DFT results

- Ge₂SiN₄ in Pm, C atom occupying a N lattice site (CN) (site 1 of 8), 1 in 16: LDA (remark: doubtful) total spin magnetic moment of the cell 0.499 Bohr magnetons, maximum local spin moment 0.175 Bohr magnetons
- BAl₃P₂As₂ in P3m1, neutral As vacancy (VAs) (next to 1 Al and 3 B), 32-atom cell: GGA-PBEsol total spin magnetic moment of the cell 1.005 Bohr magnetons, maximum local spin moment 0.157 Bohr magnetons
- TiV3O8 in Cmmm, N substituting for O (site 3 of 3), 1 in 16: HSEsol total spin magnetic moment of the cell 5 Bohr magnetons, maximum local spin moment 1.104 Bohr magnetons
- beta-AlGaO₃ in C2/m, Pb atom occupying a Ga lattice site (PbGa), 16.7% Pb: GGA-PBE total spin magnetic moment of the cell 0.958 Bohr magnetons, maximum local spin moment 0.211 Bohr magnetons
- La2Ti2O7 in Cmc21, neutral O vacancy (site 3 of 7), 44-atom cell: GGA-PBE (remark: doubtful) total spin magnetic moment of the cell 0.223 Bohr magnetons, maximum local spin moment 0.070 Bohr magnetons
- GaAl₅N₆ in P31m, Zn atom occupying an Al lattice site (ZnAl) (site 2 of 2), 20% Zn: LAK total spin magnetic moment of the cell 0.994 Bohr magnetons, maximum local spin moment 0.198 Bohr magnetons
- cubic antiperovskite lithium oxychloride, neutral Cl vacancy (VCl), 40-atom cell: r²SCAN total spin magnetic moment of the cell 1 Bohr magnetons, maximum local spin moment 0.016 Bohr magnetons
- low kalsilite (AlKSiO₄), Sb atom occupying a Si lattice site (SbSi), 1 in 6: r2SCAN+rVV10 total spin magnetic moment of the cell 1 Bohr magnetons, maximum local spin moment 0.177 Bohr magnetons
- ScN (scandium nitride) in I4/mmm, neutral native N interstitial (Nᵢ), under -3% of biaxial strain in the (001) plane, 32-atom cell: PW91 total spin magnetic moment of the cell 1.074 Bohr magnetons, maximum local spin moment 0.260 Bohr magnetons
- Bi2Sb2S3Te3, Br substituting for S (next to 3 Sb) in a sheet, 1 in 6: HSE (remark: doubtful) total spin magnetic moment of the cell 0.000 Bohr magnetons, maximum local spin moment 0.000 Bohr magnetons
- GeBi₂Te₄, P atom occupying a Te lattice site (PTe) (next to 3 Bi) in a sheet, 1 in 16: r²SCAN (remark: doubtful) total spin magnetic moment of the cell 0.333 Bohr magnetons, maximum local spin moment 0.035 Bohr magnetons
- MnS (manganese sulfide) in R3̄m, neutral S vacancy (VS), 28-atom cell: r2SCAN+rVV10 total spin magnetic moment of the cell 0.000 Bohr magnetons, maximum local spin moment 4.287 Bohr magnetons
- K2PdCl4 in P4/mmm, neutral Cl vacancy, under +0.75% of biaxial strain in the (001) plane, 28-atom cell: LDA total spin magnetic moment of the cell 0.998 Bohr magnetons, maximum local spin moment 0.566 Bohr magnetons
- HgCd₅S₃Te₃ in P3m1, Sb atom occupying a Te lattice site (SbTe) (site 2 of 3), 1 in 9: GGA-PBEsol (remark: doubtful: the moment doesn't fit the electron count, so bands are partly filled on this k-mesh) total spin magnetic moment of the cell 0.739 Bohr magnetons, maximum local spin moment 0.107 Bohr magnetons
- calcite calcium carbonate in R3̄c, neutral C vacancy (VC), 40-atom cell: r²SCAN total spin magnetic moment of the cell 3.997 Bohr magnetons, maximum local spin moment 1.095 Bohr magnetons
- NiCdO₂ in R3̄m, neutral native O interstitial (Oᵢ), 32-atom cell: GGA-PBEsol total spin magnetic moment of the cell 0.094 Bohr magnetons, maximum local spin moment 1.458 Bohr magnetons